We ran r2SCAN+rVV10 on Tl2HfBr6 (space group Fm-3m) and found that its atomic volume is 31.3 A^3/atom.